Calculated properties

1. MoO2I(ads) → MoOI(ads) + O(ads) on tetragonal MoSi2(110) (Mo/Si termination): rev-vdW-DF2 (remark: this method missed its lab check) ETS − EIS, with the adsorbed reactant as initial state 0.46 eV
2. the reaction hfac* → CHC(CF3)O* + CF3CO* on Ir(100), hfac: hexafluoroacetylacetonate: r²SCAN+rVV10//rev-vdW-DF2 (remark: the same calculation in rev-vdW-DF2 missed its lab check) ETS − EIS, with the adsorbed reactant as initial state 0.59 eV
3. MoF5* → MoF4* + F* on Mo(110) precovered with 10.7 NH/nm², 1.12 nm² cell: r²SCAN+rVV10//rev-vdW-DF2 (remark: the same calculation in rev-vdW-DF2 missed its lab check on clean surfaces' barriers; the layer rearranges into a higher form than its reference, and a lower one may exist; an adsorbed state may be short-lived; it may split as it lands; the barrier may be too high, as the path starts above the reactants' lowest state; the saddle has no imaginary mode on a rigid slab) ETS − EIS, with the adsorbed reactant as initial state 0.48 eV
4. reaction AlCpCl2* → AlCl2* + (Cp)* on Al/Cu-terminated θ-CuAl2(101): RPBE//rev-vdW-DF2 ETS − EIS, with the adsorbed reactant as initial state 0.55 eV, apparent activation energy relative to the gas-phase reactant 0.12 eV
5. the reaction Rh(hfac)(CO)2* → Rh(CF3C(O)CC(CF3)O)(CO)2* + H* on Rh(111) precovered with 4.5 C2H5 per nm², 1.57 nm² cell, hfac: hexafluoroacetylacetonate: r²SCAN+rVV10//rev-vdW-DF2 (remark: the same calculation in rev-vdW-DF2 missed its lab check on clean surfaces' barriers; the barrier may be too high, as the path starts above the reactants' lowest state; the slab's lower magnetic state isn't used) ETS − EIS, with the adsorbed reactant as initial state 1.47 eV, apparent activation energy relative to the gas-phase reactant -1.48 eV, TS energy shift, covered minus clean surface, gas-referenced 1.30 eV
6. the reaction CH3CH(CH3)OH* → CH3CH(CH3)O* + H* on Ru(0001) precovered with 1.3 hfac per nm², 1.59 nm² cell, hfac: hexafluoroacetylacetonate: optB88-vdW//rev-vdW-DF2 (remark: the same calculation in rev-vdW-DF2 missed its lab check on clean surfaces' barriers; the barrier may be too high, as the path starts above the reactants' lowest state) ETS − EIS, with the adsorbed reactant as initial state 1.15 eV
7. elementary step COH* → CO* + H* on the Si-terminated (210) surface of HfSi (cell with b < c < a): RPBE//rev-vdW-DF2 ETS − EIS, with the adsorbed reactant as initial state 0.62 eV
8. the reaction AlCpCl* → AlCl* + (Cp)* on Al/Ru-terminated RuAl(110): r²SCAN+rVV10//rev-vdW-DF2 (remark: the same calculation in rev-vdW-DF2 missed its lab check; an adsorbate's ring lies on the surface, and has nearly left its metal; the slab's lower magnetic state isn't used) ETS − EIS, with the adsorbed reactant as initial state 0.16 eV
9. SiCl4(ads) → SiCl3(ads) + Cl(ads) on Si-terminated NbSi2(10-12) at an Cl precoverage of 9.1 nm⁻², 1.53 nm² cell: optB88-vdW//rev-vdW-DF2 (remark: the same calculation in rev-vdW-DF2 missed its lab check on clean surfaces' barriers; the surface itself rearranges; the layer rearranges into a lower form than its reference; the layer has a lower arrangement that the search missed; the barrier may be too high, as the path starts above the reactants' lowest state; counts from the reactant's rearranged layer; the top may be too high, as its layer is in a higher form than the reactant's; the search may have missed a lower arrangement of the layer; may include a further rebuilding of the surface; the barrier may be too low, as DFT didn't follow the whole path) ETS − EIS, with the adsorbed reactant as initial state 2.15 eV
10. detachment of CH2CHCH2 from surface-bound Co(CH2CHCH2), with both CH2CHCH2 and Co staying adsorbed, on Co/Si-terminated CoSi2(110): rev-vdW-DF2 (remark: this method missed its lab check) ETS − EIS, with the adsorbed reactant as initial state 0.47 eV
11. reaction Si3H8* → SiH3SiH2* + SiH3* on Si-terminated PtSi(011) (axes b < a < c) precovered with 6.3 Cl per nm², 1.58 nm² cell: r²SCAN+rVV10//rev-vdW-DF2 (remark: the same calculation in rev-vdW-DF2 missed its lab check on clean surfaces' barriers) ETS − EIS, with the adsorbed reactant as initial state 1.97 eV, apparent activation energy relative to the gas-phase reactant 1.60 eV
12. the reaction Al(EtCp)Cl2* → Al(EtCp)Cl* + Cl* on Al/Co-terminated CoAl(110): rev-vdW-DF2 (remark: this method missed its lab check; an adsorbate's ring lies on the surface, and has nearly left its metal) ETS − EIS, with the adsorbed reactant as initial state 0.08 eV
13. reaction Ni(dmap)2* → Ni(dmap)* + dmap* on Al/Ni-terminated NiAl(110) precovered with 1.8 CH3CH(CH2)CH3 per nm², 1.64 nm² cell, dmap: 1-dimethylamino-2-propoxide: RPBE//rev-vdW-DF2 (remark: the path may rise further; only an estimate, as no saddle converged; DFT didn't follow the whole path) ETS − EIS, with the adsorbed reactant as initial state 0.27 eV
14. CH3C(O)O(a) → CH2C(O)O(a) + H(a) on the Pt(111) facet: rev-vdW-DF2 (remark: this method missed its lab check) ETS − EIS, with the adsorbed reactant as initial state 1.46 eV
15. the reaction Ti(CH2)* → Ti* + CH2* on Si/Ti-terminated Ti5Si3(0001): rev-vdW-DF2 (remark: this method missed its lab check; the program warned about an electronic state; the saddle has no imaginary mode on a rigid slab) ETS − EIS, with the adsorbed reactant as initial state 0.04 eV
16. reaction Zr(CH3O)(MeCp)* → Zr(MeCp)* + CH3O* on Si-terminated ZrSi2(021) (axes c < a < b): r²SCAN+rVV10//rev-vdW-DF2 (remark: the same calculation in rev-vdW-DF2 missed its lab check) ETS − EIS, with the adsorbed reactant as initial state 0.70 eV
17. the reaction AlH(Cp)* → AlH* + (Cp)* on Al-terminated D023-ZrAl3(110): r²SCAN+rVV10//rev-vdW-DF2 (remark: the same calculation in rev-vdW-DF2 missed its lab check) ETS − EIS, with the adsorbed reactant as initial state 0.51 eV
18. reaction CCHCHCHCHC* → 2 CHCHC* on Si/Ti-terminated C54-TiSi2(131) (axes a < b < c): optB88-vdW//rev-vdW-DF2 (remark: the same calculation in rev-vdW-DF2 missed its lab check) ETS − EIS, with the adsorbed reactant as initial state 1.16 eV